Computed values

According to PET-OMat-S (machine-learned potential), AlRhIrTi (space group I-4m2, no. 119) has an E_f of -1.0 eV atom⁻¹. At the r²SCAN+D3(BJ) level, RbNaZnS2 (space group C2/c) (remark: doubtful: it includes the strain energy of another functional's geometry) shows an E_f of -1.3 eV atom⁻¹. At the r2SCAN level, MgYScIn (space group F-43m) shows an E_f of -0.4 eV atom⁻¹. At the PBEsol level, Cu7Ru (space group Fm-3m, no. 225) shows an E_f of 0.2 eV atom⁻¹. At the PBEsol level, In2La4O (space group I4/mmm, no. 139) shows an E_f of -1.1 eV atom⁻¹. According to r²SCAN+D3(BJ), VCu2Te2S2 (space group Cmm2, no. 35) has an E_f of -0.4 eV atom⁻¹. According to r2SCAN, AlZnAsO (space group Pca21, no. 29) has an E_f of -1.1 eV atom⁻¹. At the r2SCAN level, Li3Sb (space group Fm-3m) shows an E_f of -0.8 eV atom⁻¹. At the r2SCAN level, La2SbO2 (space group I4/mmm, no. 139) shows an E_f of -3.0 eV atom⁻¹. According to MS1, BaCdOSe (space group P63mc) has an E_f of -1.8 eV atom⁻¹. At the LDA level, Pt2Hf2Sr (space group I4/mmm, no. 139) shows an E_f of -0.9 eV atom⁻¹. According to HSE06, Cu2IrTa (space group I4/mmm, no. 139) (remark: doubtful: it includes the strain energy of another functional's geometry) has an E_f of -0.2 eV atom⁻¹. At the PET-OMAD-S+D3(BJ) (machine-learned potential) level, Ga2Ag2Te3S (space group C2, no. 5) shows an E_f of -0.2 eV atom⁻¹. According to r2SCAN, AlPd2Sr (space group Pmmn, no. 59) has an E_f of -0.8 eV atom⁻¹. At the PBEsol level, HgCd2S2Te (space group P3m1, no. 156) shows an E_f of -0.4 eV atom⁻¹. At the r²SCAN+rVV10 level, ZrTi3Pb2O4 (space group Amm2) shows an E_f of -2.1 eV atom⁻¹.